Ga₂Ir₂ScMg in P3̄m1 was studied in HSE12, where its N(E) within ~0.2 eV of EF equals 0.167 states/eV per atom.
Within r²SCAN+D3(BJ)+SOC, a (001) slab of Rh₃W in Pmmn (9.5 Å thick film) is found to have a N(E) within ~0.2 eV of EF of 1.032 states/eV per atom.
Within PBEsol, a (010) slab of Ni₅Ir in Cm (5.1 Å thick film) is found to have a N(E) within ~0.2 eV of EF of 1.891 states/eV per atom, a DOS spin polarization near EF of -58.24 % and a maximum site-projected spin moment of 0.915 μB.
Within PBEsol, the (101) surface of BaIr2B2 in I4/mmm (7.4 Å film) is found to have a N(E) within ~0.2 eV of EF of 0.462 states/eV per atom.
A (10-10) film of Ti2ZnN (about 13 Å thick, with Cr for the outermost Ti) was studied in PBEsol, where its N(E) within ~0.2 eV of EF equals 0.569 states/eV per atom, its DOS spin polarization near EF equals -3.91 % and its maximum site-projected spin moment equals 2.166 μB.
Within AM05, V₂TaN in C2/m is found to have a N(E) within ~0.2 eV of EF of 0.577 states/eV per atom and a Fermi-surface average of vF of 3.296 10⁵ m/s.
FeSn4 in P4/mcc was studied in PBEsol (remark: doubtful), where its N(E) within ~0.2 eV of EF equals 0.446 states/eV per atom.
A (0001) slab of AgPt in R3̄m (9.4 Å thick film) was studied in TM, where its N(E) within ~0.2 eV of EF equals 0.777 states/eV per atom.